Compound & Symmetry & System & Theory & Remark & Result & experimental value \\
\hline
Ba3Zn4Ge2 & C2/m & neutral Ge vacancy, 27-atom cell & HSEsol+SOC & doubtful: the average over energy may be far from the value at the Fermi level itself, and can even change the other way & density of states within about 0.4 eV of the Fermi level 0.517 states/eV per atom & - \\
barium gold silicide BaAu3Si & C2/m & - & SOGGA & - & density of states within about 0.4 eV of the Fermi level 0.418 states/eV per atom & - \\
LaGeI & P-3m1 & - & HSE06+D3(BJ) & - & density of states within about 0.4 eV of the Fermi level 0.243 states/eV per atom & - \\
Cd1 S2 Te1 Zn2(11-20) slab & P3m1 & 8.1 Å thick layer & HSE06 & - & calculated band gap 2.45 eV & - \\
Hf2Ti2N3 & C2/m & (001) surface, 10.1 Å film & r²SCAN+rVV10+SOC & - & calculated band gap 0.00 eV & - \\
Ta5W2 & R-3m & - & r2SCAN & - & density of states within about 0.4 eV of the Fermi level 0.890 states/eV per atom & - \\
PtNi3Cu2Al4 & P3m1 & (11-20) surface, 6.0 Å film & HSE06 & - & calculated band gap 0.00 eV & - \\
Sc5SiSe4 & I4/m & (100) surface, 17.1 Å film & HSEsol & doubtful: it includes the strain energy of another functional's geometry & surface energy 0.99 J/m2 & - \\
hafnium titanium cobalt antimonide Hf3Ti3CoSb2 & P-62m & - & optB88-vdW & - & formation energy -0.39 eV/atom & - \\
beta-iron monoboride(001) slab & - & 7.9 Å thick layer & BLYP & doubtful: it includes the strain energy of another functional's geometry & surface energy 1.78 J/m2 & - \\
Bi1 Sb1 Se5 Sn2(010) slab & Cm & 8.8 Å thick layer & HSE06 & - & calculated smallest direct gap 0.881 eV & - \\
zinc-blende AlP & F-43m & V substituting for Al, 1 in 27 & LDA & - & net spin moment of the cell 2 μB; largest spin moment on one atom 2.144 μB & - \\
Ta2PdAl3 & P63/mmc & neutral Al-on-Pd antisite, 36-atom cell & HSE06 & - & density of states within about 0.4 eV of the Fermi level 0.261 states/eV per atom & - \\
wurtzite magnesium selenide & - & - & evGW0@r²SCAN & - & calculated widest gap near the Fermi level 4.503 eV; calculated gap between filled and empty levels 4.503 eV & MgSe (zincblende, F-43m): band gap = 4.0 eV \\
HfNbAu & P4/nmm & (100) surface, 3.4 Å film & r2SCAN & - & mean distance to the nearest neighbour 2.695 Å; distance between the film's outermost nuclei 1.977 Å; shortest distance between two atoms 2.662 Å & - \\
C1 Hf2 N2 Nb1(100) slab & I4mm & 9.5 Å thick layer & rev-vdW-DF2 & doubtful: it includes the strain energy of another functional's geometry & surface energy 3.24 J/m2 & - \\
zirconium tantalum niobium nitride ZrTaNbN & P4mm & - & MS-PBEl & - & density of states within about 0.4 eV of the Fermi level 0.690 states/eV per atom & - \\
Sb3 Sn1 Te6 & - & ultrathin sheet & PBEsol & doubtful & density of states within about 0.4 eV of the Fermi level 0.361 states/eV per atom & - \\
VCoAs & Pnma & - & OFR2 & - & net magnetic moment 0.31 μB/atom & - \\
Ge1 Hf1 O8 Sn2 & Cmmm & neutral Hf on the Sn site, calculated in a cell of 24 atoms & r2SCAN & - & mean outward shift of the defect site's first shell of neighbours 0.012 Å; largest shift of a host atom 0.025 Å & - \\
cobalt aluminum germanide Co4Al3Ge & Pmmm & - & PBEsol+DMFT & - & largest lasting moment of a d shell in the paramagnet 0.291 μB; largest instantaneous moment of a d shell 1.345 μB & - \\
φ-AgIn2 & I4/mcm & Ni replacing In, 1 in every 16 substituted & PBEsol & - & density of states within about 0.4 eV of the Fermi level 0.394 states/eV per atom & - \\
intermetallic FeGa & R-3m & Mg replacing Ga (site 1 of 3), 1 in every 13 substituted & PBEsol+DMFT & - & largest lasting moment of a d shell in the paramagnet 1.753 μB; largest instantaneous moment of a d shell 2.297 μB & - \\
intermetallic Rh3Pd & P4/mmm & Ru replacing Rh (next to 12 Rh), 1 in every 24 substituted & r2SCAN & - & lattice constant a 2.702 Å; lattice constant c 7.674 Å; mean distance from the doped site to its 12 nearest neighbours 2.661 Å; change in volume per atom -0.059 % & - \\